Crystal; System; Method; Remark; Result
hydroxylated α-cristobalite SiO2(101) (single silanols, 4.9 OH/nm²); "band of the symmetric Si-O stretch of O bonded to C and Si (mixed with the skeletal bend at Si bonded to C and three O; the higher in wavenumber of 2 such; one mode per cell) at the reacting site after the step O-H* + SiPh(OMe)3 → O-SiPh(OMe)2* + MeOH, 1.6 nm² per periodic cell"; PBEsol; "not checked against measurements; the product may have lower forms; rough, from few k-points"; integrated IR absorption intensity per cell, summed over both in-plane polarisations 170 km/mol
gaseous CrH⁻; quintet, anion of: chromium monohydride; ωB97X-D3(BJ); a ground state's spin is unsure; "vibrational zero-point energy 0.086 eV; harmonic frequency ωe 1386 cm^-1"